DFT results

r2SCAN gives Ta substituting for Si at the (112)[1-10] symmetric tilt grain boundary in C11b WSi2 (substituting on the most open Si site, one solute atom per 0.82 nm²) (remark: not checked against measurements) an E_seg relative to a substitutional site in bulk WSi₂ (negative if bound) of -0.85 eV.